{"compound": "alluaudite-type Fe3NaO12P3", "method": "r2SCAN+U", "bulk modulus B [GPa]": 111}